clean amorphous Al$_2$O$_3$ surface, C atom (bonded to 3 H and Al, and to Al of the surface) of intact adsorbed AlMe3, areal coverage of 0.90 per square nanometer; r2SCAN ΔSCF on r2SCAN+rVV10 geometries (remark: not checked against measurements; one small patch, and a learned potential made the glass; at best metastable, as a reacted form is lower); ΔE$_B$(C 1s) relative to gaseous Me3Al (reference C bound to 3 H and Al) 0.48 eV; initial-state contribution to the C 1s core-level shift relative to C bonded to 3 H and Al in gas-phase AlMe3 1.36 eV; ΔE$_{FS}$ for C 1s relative to C bonded to 3 H and Al in gaseous AlMe3 -0.88 eV
monoclinic HfO$_2$, Y–Sc defect pair ($\mathrm{Y_{Hf}}$–$\mathrm{Sc_{Hf}}$), charge -1, spin 1/2, about C1 symmetry, nucleus: O with 2 Hf at 2.03 to 2.12 Å and 1 Sc at 2.06 Å, 2.8 Å from the atom with the most spin; r2SCAN on HSE06 geometries (remark: this charge is never the stable one; in a test radical the isotropic part was over 25% off the all-electron value); isotropic hyperfine parameter a for ¹⁷O -11.4 MHz; uniaxial hyperfine constant b of the oxygen-17 nucleus (A∥ = a + 2b) -11.2 MHz